tetragonal strontium titanium trioxide (space group I4/mcm), substitutional gold impurity at the titanium site (AuTi), charge -2, spin 1/2, about C1 symmetry, nucleus: O with 1 Ti at 1.84 Å, 1 Au at 2.10 Å and 4 Sr at 2.59 to 2.97 Å, 2.1 Å from the atom with the most spin, mean of 4 alike by DD-PBE0 on HSE06 geometries (remark: this charge is never the stable one; some of the distortion may be the host's own) -> ¹⁷O isotropic hyperfine coupling constant -76.8 MHz, anisotropic ¹⁷O hyperfine coupling constant b (A∥ = a + 2b) -14.0 MHz, ¹⁷O quadrupole coupling constant -3.70 MHz, spin-up minus spin-down electron count in the atom's Voronoi cell 0.087 electrons
wurtzite Al₀.₇₅Sc₀.₂₅N doped with O (6.25% of anion sites), charge-compensated by cation vacancies (2.08% of cation sites), ε = -2% (biaxial), (0001) film, Al₃₅Sc₁₂N₄₅O₃ SQS supercell, collective wurtzite-to-wurtzite inversion via the layered-hexagonal geometry by DFT-LDA -> switched charge density along c divided by two (Ps) 124.5 μC cm⁻²
monoclinic zirconium(IV) oxide (space group P2₁/c), substitutional selenium impurity at the oxygen site (SeO), oxygen site having 3 zirconium neighbours, mean distance 2.09 Å, excess of spin-up over spin-down worth 0 μB at charge +4 and 1 μB at charge +3, charge +4 relaxed to a metastable form by DD-r²SCAN (remark: it has rearranged away from the named sites; one charge is never the lowest (negative U); such values missed their lab check) -> emission FWHM at 0 K for electron capture in charge state +4 0.50 eV
vitreous GeS₂, one CH4 molecule, at the TS, bottleneck of one cell, d(center–nearest atom) = 2.02 Å in the unperturbed host, guest–host d_min = 2.69 Å for H···S by r²SCAN+rVV10 (remark: a learned potential made the glass; the top is approximate, as no saddle converged) -> harmonic wavenumber ν̃ of the highest-frequency guest mode in a rigid glass matrix 3160 1/cm, rigid-host harmonic frequency ω of guest mode 2 (in descending order of frequency) 3140 1/cm, guest harm. vib. freq. (3rd highest, glass fixed) 3130 1/cm, harmonic wavenumber ν̃ of the 4th highest guest mode in a rigid glass matrix 3010 1/cm, harmonic wavenumber ν̃ of the 5th highest guest mode in a rigid glass matrix 1530 1/cm, harmonic wavenumber ν̃ of the 6th highest guest mode in a rigid glass matrix 1530 1/cm
β-Si3N4(10-10) with 4.5 NH2 and 4.5 NH per nm², after adsorbing 0.8 HCl per nm², removal of one surface atom as NH3(g), 1.32 nm² cell by HSE06//r²SCAN+rVV10 (remark: not checked against measurements; an upper bound) -> E_removal (easiest site found, any ligands from the surface) 1.17 eV
gaseous GaCl2(AsH3), name: (arsine)dichlorogallium by binary-encounter-Bethe (BEB) theory on G0W0 levels//ωB97X-D3(BJ) (remark: not checked against measurements) -> electron-impact ionisation rate coefficient for Maxwellian electrons at kT = 2 eV 5.8e-16 m³/s, electron-impact ionisation rate coefficient for Maxwellian electrons at kT = 3 eV 4.3e-15 m³/s, electron-impact ionisation rate coefficient for Maxwellian electrons at kT = 5 eV 2.6e-14 m³/s, electron-impact ionisation rate coefficient for Maxwellian electrons at kT = 10 eV 1.2e-13 m³/s
WO₂ on the Si-precovered (16.9 atoms nm⁻²), Si-terminated tetragonal WSi₂(112) surface, 1.24 nm² surface supercell by rev-vdW-DF2 (remark: the surface itself rearranges; an adsorbed state may be short-lived; the layer has a lower arrangement that the search missed) -> Bader charge on the adsorbate (net) -2.31 e, adsorbate-induced work function change 0.26 eV, maximum harmonic vibrational wavenumber of the adsorbate 713 1/cm
a-InGaO (In:Ga = 3:1), O atom (bonded to 4 In; 3.44 Å from the defect) at an O vacancy (charge 0; the missing O was bonded to 3 In and 1 Ga; nearest metals In at 1.8 Å, In at 2.0 Å, Ga at 2.1 Å, In at 2.7 Å and Ga at 3.7 Å) by r2SCAN meta-GGA (remark: such values missed their lab check; a learned potential made the glass; it may ionize in a larger cell) -> C_Q (e²qQ/h) of ¹⁷O -3.35 MHz, η (EFG) 0.56
wurtzite GaN with Mg on 8.33% of the cation sites and Zr on 8.33% of the cation sites, (0001) film at -2% biaxial strain, one quasi-random Ga40Mg4Zr4N48 cell, uniform polarization reversal through the layered hexagonal structure by DFT-LDA (remark: not checked against measurements) -> transition-state energy for polarization switching, relative to the initial polar state 543.6 meV per formula unit, energy of the switched state relative to the initial state, with the dopant sites unchanged 4.2 meV per formula unit, switched charge density along c divided by two (Ps) 137.8 μC cm⁻²
an extra Sc atom in amorphous La2O3, charge +3, mean over cells by HSE06 on r²SCAN geometries (remark: not checked against measurements; a learned potential made the glass; a saddle is unconfirmed; a lower path may be missing; the glass settles at the lowest site, which raises the barrier) -> overall barrier to travel 10 Å from the most stable position 8.46 eV
the reaction PtF6* → PtF5* + F* on Si-terminated PtSi(011) (axes b < a < c) precovered with 5.1 F per nm², 1.58 nm² cell by rev-vdW-DF2 (remark: the barrier may be too high, as the path starts above the reactants' lowest state; the surface itself rearranges; the layer rearranges into a higher form than its reference, and a lower one may exist; a lower path, on which other bonds change too, may exist; further bonds break past the saddle) -> Pt-F bond length in the transition state (breaking bond) 2.50 Å, transition-state imaginary-mode wavenumber with immobile slab atoms, sign dropped 36 1/cm, net atomic Bader charges summed over the adsorbate in the transition state -1.92 e, zero-point energy contribution to the forward activation barrier -0.04 eV
Cl₂ adsorbed at aminated monoclinic HfO₂(001) (bridging NH₂: 3.8 nm⁻², bridging OH: 3.8 nm⁻²), molecular adsorption, coverage 0.95 nm⁻² by r²SCAN+rVV10 (remark: not checked against measurements; the surface is metastable, as it has a lower form; at best metastable, as a reacted form is lower in r2SCAN+rVV10; a bond of the surface opens) -> binding energy to the surface (negative if bound) -0.64 eV